| Crystal | Symmetry | Functional | Remark | Formation energy referenced to the P63mc phases of AlN and ScN [meV/atom] |
|---|---|---|---|---|
| ScAlN2 (scandium aluminum nitride) | No. 12 | PET-OMAD-S (machine-learned potential) | doubtful: the cell and its end members may not have kept one structure | 114.8 |